We ran r2SCAN on the (110) surface plane of cubic strontium tin oxide and found that its surface energy per unit area is 1.4 J/m².

When Ba2SiSe2S2 in P21/m, No. 11 is calculated with r2SCAN+U ΔSCF, scaled to measurement, the estimated lowest 4f→5d absorption energy of Ce³⁺ is 3.07 eV.

We ran r2SCAN on the (011) surface plane of MnP-type platinum monogermanide and found that its vacuum work function is 4.8 eV.

When Ga3Pt5 in Cmmm, No. 65 is calculated with r2SCAN, the E_f is -0.6 eV per atom.

We ran r2SCAN+rVV10 on Ba in Im-3m and found that its E_f is 0.0 eV per atom.

When the (001) surface plane of AgTlTe in Pnma, No. 62 is calculated with r2SCAN+rVV10 (remark: perhaps lowered by a distortion), the surface energy per unit area is 0.5 J/m².

When the (012) surface plane of CuGeON in Pmc21, No. 26 is calculated with r2SCAN+rVV10 (remark: may be polar), the surface energy per unit area is 1.3 J/m².

When the (100) surface of Na2CdGeS4 in I-4 is calculated with r2SCAN, the surface energy per unit area is 0.4 J/m².

When the (010) surface plane of Sn3Se in Pmm2, No. 25 is calculated with RPBE (remark: relaxed again to a volume 9% larger than its try's), the ΔE_ads(CO) at the RPBE level is -0.01 eV.

When YOsB4 in Pbam is calculated with r2SCAN+rVV10, the bulk elastic modulus is 247 GPa.

We ran r2SCAN on the (10-1) surface plane of AlZr2Ge in P21/m, No. 11 (remark: on (10−1), next to Al and Zr) and found that its r2SCAN dissociative adsorption energy of H2 (adjacent fragments) is -0.64 eV.

We ran r2SCAN on La4Bi3 in I-43d and found that its average volume per atom is 35 Å³/atom.

When the (10-10) surface plane of NiAs-type IrSb is calculated with r2SCAN, the surface energy per unit area is 1.0 J/m².

When ThLa4N5 in I4/m, No. 87 is calculated with r2SCAN, the net magnetization is 0.0 μB per atom.

When GaZn2AgS4 in I-42m, No. 121 is calculated with HSE06, the theoretical smallest valence-to-conduction band separation at the same k-point is 2.65 eV, the theoretical band gap with SOC is 2.65 eV, the density is 4.35 g/cm3 and the formation energy ΔEcp relative to the most competing phases is 8 meV/atom.

When the (001) surface of Rb2Bi4Se7 in P21/m is calculated with r2SCAN, the IP is 5.5 eV.

We ran r2SCAN on NbCu2KSe4 in Ama2, No. 40 and found that its density is 4.56 g/cm3, its formation energy ΔEcp relative to the most competing phases is -2 meV/atom and its crystal binding energy relative to isolated atoms is 4.02 eV per atom.

We ran r2SCAN on the (110) surface plane of MgCu2GeSe4 in I-4, No. 82 and found that its surface energy per unit area is 0.8 J/m².

We ran HSEsol on ordered AgAlTe0.4375Se1.5S0.0625 in C2, No. 5 and found that its theoretical band gap with SOC is 2.05 eV, its density is 5.16 g/cm3 and its formation energy ΔEcp relative to the most competing phases is 16 meV/atom.

We ran r2SCAN+rVV10 on thallium(I) tetrafluoroborate in Pnma, No. 62 and found that its self-trapping energy for holes is 1.532 eV and its STH level depth is 3.45 eV.

When TiSr4N4 in P-1, No. 2 is calculated with r2SCAN, the E_f is -1.1 eV per atom.

When Co9Ge4B2 in I-42m, No. 121 is calculated with r2SCAN, the net magnetization is 0.5 μB per atom.

When a dilute Cr solute in Zr3C2 in R-3m is calculated with r2SCAN, the solution energy of Cr is 1.77 eV, the ΔH_sol(Cr) at saturation is 1.77 eV and the volume change per Cr solute atom is -5.2 Å³.

When OsSc3C4 in Immm, No. 71 is calculated with PBEsol, the modulus of rigidity (G) is 128 GPa and the E-modulus is 318 GPa.